Simulation summary

Crystal, Symmetry, Theory, Result
TiTaRe4, "F-43m, #216", r²SCAN, lattice constant a 7.295 Å; density 16.66 g/cm³; mean distance to the nearest neighbour 2.724 Å; mean distance from Re to its 6 nearest neighbours 2.579 Å
NbSe2, "P63mc, #186", PBEsol+DMFT, largest lasting moment of a d shell in the paramagnet 0.164 μB; largest instantaneous moment of a d shell 1.707 μB; mass enhancement of the quasiparticles 1.125